DFT results

At the HSE06 level, Tl2LiAgIBrCl2 [Pmm2] shows an energy of formation of -1.0 eV per atom. At the r²SCAN level, a neutral Cu vacancy (site 1 of 2) in TaRhCu2 [I-4m2] (36-atom cell) shows a density of states within about 0.4 eV of the Fermi level of 0.484 states/eV per atom. According to r2SCAN+rVV10, tetragonal CoRuSi₂Y₂ [#115] has a density of states within about 0.4 eV of the Fermi level of 0.518 states/eV per atom. At the PBEsol level, tetragonal NbSc₂Si₂(101) surface [#127] (13.0 Å thick layer) shows a density of states within about 0.2 eV of the Fermi level of 0.844 states/eV per atom. At the PBEsol level, a (100)-oriented film of Cs₂F₅MoO (~10 Å slab cut parallel to {110} of the cubic parent structure, with Br occupying the outermost F sites) shows a mean distance to the nearest neighbour of 2.245 Å, a height between the outermost atoms of 10.54 Å and a distance from a replaced site to the nearest atom of the rest of the film of 2.473 Å. According to LAK, the (001) surface of OsAl2 [I4/mmm] (8.3 Å film) (remark: doubtful: it includes the strain energy of another functional's geometry) has a surface energy of 2.2 J/m². At the mBEEF level, neutral Va_Na in tetragonal H₄Na₂Ni [#139] (35-atom supercell, elemental reference states) (remark: doubtful: it includes the strain energy of another functional's geometry) shows a defect formation energy of 0.8 eV. At the r²SCAN level, trigonal CrO₆OsTl(112̄0) surface [#149] (5.1 Å thick layer) (remark: doubtful: it includes the strain energy of another functional's geometry) shows a surface energy of 0.0 J/m².